Computed values

- 4H-SiC (space group P6<sub>3</sub>mc, No. 186), Fe interstitial defect, 4H phase, 1 × 10^20 cm^-3 of defects with charge +2, ignoring phonon scattering by free carriers: HSE06 (partly with r2SCAN force constants) + T-matrix and Boltzmann transport (remark: the same calculation in r2SCAN missed its lab check on dopants that give free carriers; the defect's scattering is probably a little low) mean defect-induced phonon scattering rate at 2 THz 0.33 ns⁻¹, mean defect-induced phonon scattering rate at 3 THz 1.8 ns⁻¹, mean defect-induced phonon scattering rate at 4 THz 6.3 ns⁻¹, mean defect-induced phonon scattering rate at 6 THz 37 ns⁻¹, mean defect-induced phonon scattering rate at 8 THz 110 ns⁻¹, mean defect-induced phonon scattering rate at 12 THz 120 ns⁻¹
- CH<sub>2</sub>CN on W(110): rev-vdW-DF2 sum of net atomic Bader charges over the adsorbate -1.51 e, change in work function due to adsorption of one adsorbate per 1.14 nm² -0.13 eV, highest unscaled harmonic adsorbate frequency ω<sub>max</sub> 3070 cm^-1
- the gas-phase dissociative electron attachment e⁻ + Mg(OH)(OMe) → Mg(OH) + OCH3⁻: ωB97M-V//ωB97X-D3(BJ) (remark: not checked against measurements) E<sub>th</sub> (thermochemical, 0 K) 2.60 eV
- zinc-blende InAs (space group F-43m, No. 216), Ir incorporated on the In sublattice: r2SCAN+rVV10 iridium Bader net charge at a total defect charge of +2 -0.20 e, iridium Bader net charge at a total defect charge of +1 -0.22 e
- amorphous Al<sub>2</sub>O<sub>3</sub> with 7.2 OH groups/nm², Si atom (bonded to O and 3 C) of intact adsorbed SiMe3(OMe), adsorption density 0.90 nm⁻²: PBEsol ΔSCF on r2SCAN+rVV10 geometries (remark: not checked against measurements; one small patch, and a learned potential made the glass; the surface is metastable, as it has a lower form) core-level Si 2p3/2 binding-energy shift (relative to Si bonded to O and 3 C in gaseous SiMe3(OMe)) 0.40 eV
- oxidation of the Ge–Si bond in the SiGe cluster model GeH<sub>3</sub>-SiH<sub>3</sub> by H<sub>2</sub>O<sub>2</sub> in aqueous solution, explicit solvation by 3 further H2O, 1 mol/L etchant, a pathway other than the lowest identified, oxidation proceeding in one step: PBE0-D3(BJ)/SMD//B3LYP-D4 (remark: this method missed its lab check; ωB97M-V's barriers for Ge and SiGe are far above those from measured etch rates) largest free energy barrier at 25 °C measured from the reactants or any preceding minimum 120.1 kJ/mol
- Ir(111) with one fcc-bound O atom per four top-layer Ir atoms (2×2 periodicity), Ti atom (bonded to 4 N, and to O of the surface) of intact adsorbed Ti(NMe2)4, adsorption density 0.98 nm⁻²: r2SCAN ΔSCF on r2SCAN+rVV10 geometries (remark: its lab check passed, but had no case like this; partly dissociated, with a bond stretched by over 18%; its calibration, in a metal, may not carry over; less sure for a transition metal in a compound) Ti 2p3/2 core-level binding energy (CLBE, Fermi-level reference, aligned to one measured peak) 455.29 eV
- gaseous Hf(EtCp)(NMe2)⁻, doublet, anion of: (dimethylamido)(ethylcyclopentadienyl)hafnium: ωB97X-D3(BJ) q<sub>Hirshfeld</sub>(Hf) 0.07 e, Hirshfeld charge of the ethylcyclopentadienyl group -0.60 e, Hirshfeld charge on the NMe2 ligand -0.47 e, Hirshfeld atomic spin population of hafnium 0.78, Hirshfeld spin population on the ethylcyclopentadienyl ligand 0.22, Hirshfeld spin pop. on NMe2 0.00
- melt-quenched amorphous InGaZnO<sub>4</sub> (quench rate 3 K/ps), H atom (neighbours Ga at 1.65 Å (which has 3 O), Zn at 1.70 Å (3 O); nearest O at 2.52 and 2.75 Å) at an O vacancy holding two H (charge +2; as one H on metal and a hydroxyl; the missing O was bonded to 1 In, 1 Ga and 2 Zn; nearest metals Ga at 1.9 Å, Zn at 2.1 Å, Zn at 2.5 Å, In at 2.6 Å and Ga at 3.5 Å): HSE06 on r2SCAN geometries (remark: such values missed their lab check, which had only other elements; a learned potential made the glass; includes a lasting rearrangement of the glass) nuclear quadrupole coupling constant C_Q of ²H 0.082 MHz, quadrupolar asymmetry 0.27
- ZrN (space group Fm-3m, No. 225), silicon atoms randomly occupying zirconium lattice sites, 2.9 defects per 100 lattice sites, i.e. 6% of the Zr sublattice: PBEsol calculated density 7.24 g/cc, volume change relative to the perfect crystal with the same number of lattice sites (uncertainty at least 0.5 percentage points) -1.3 %
- clean (001) surface of silicon with 2×1 periodicity, reaction Ge2H6(g) → Ge2H5* + H* (dissociative adsorption) at neighbouring atoms of two dimers in one row (bare Ge and bare Ge), slab model with a 2.36 nm² lateral cell: r2SCAN+rVV10 bond distance of the new Ge-Ge bond in the product state 2.43 Å, H-Ge bond length of the newly formed bond in the product 1.54 Å
- Ti(NMe2)4 adsorbed on bare NiAl(110), adsorbed without dissociation, 1.08/nm²: vdW-DF2 (remark: the same calculation in r2SCAN+rVV10 missed its lab check) adsorption energy, defined as E(adsorbate/surface) − E(surface) − E(free adsorbate) -0.78 eV
- Co (0001), bare, reaction Ru(EtCp)2 → C14H17Ru* + H* (by C-H scission; Ru(EtCp)2 = bis(ethylcyclopentadienyl)ruthenium) at a full inhibitor layer of aniline (bound by aniline → C6H6N* + ½ H2; 2.0 per nm²), less one molecule per cell,, 1.47 nm² of surface per supercell: optB88-vdW//r2SCAN+rVV10 (remark: not checked against measurements) E(adsorbed products) − E(separated reactants) -1.42 eV
- SiH<sub>3</sub>SiH → SiH + SiH<sub>3</sub> (gas phase): PBE0-D3(BJ)//ωB97X-D3(BJ) (remark: not checked against measurements) D_0 2.58 eV
- pseudomorphic Mo on the bare Ti-face of TiN(111): r2SCAN+rVV10 (remark: this method missed its lab check on wetting; the slab's magnetism may be an artefact) wetting energy per atom for monolayer 1 (relative to unstrained bulk metal, negative if wetting is favorable) 0.70 eV, layer 2 addition energy per atom, relative to the equilibrium bulk metal -0.03 eV, layer 3 addition energy per atom, relative to the equilibrium bulk metal 0.48 eV, γ(1 ML/substrate) − γ(bare substrate), with μ<sub>metal</sub> = E<sub>bulk</sub> 1.46 J m-2, adsorption energy per atom of the first monolayer, free-atom reference (positive = exothermic) 5.28 eV
- first intermediate in the aqueous cleavage of the Si-Si bond of SiH2(OH)-Si(SiH3)3 (a cluster model of silicon) by HF, 3 further explicit waters, etchant at 1 mol/L, associative path; at this point: adduct: ωB97M-V/SMD//B3LYP-D4 Si-Si Wiberg bond order (bond to the leaving group) 0.89, IAO partial charge of the central Si 1.01 e, leaving-silicon IAO charge -0.24 e, Si–F Wiberg index for the newly created bond 0.36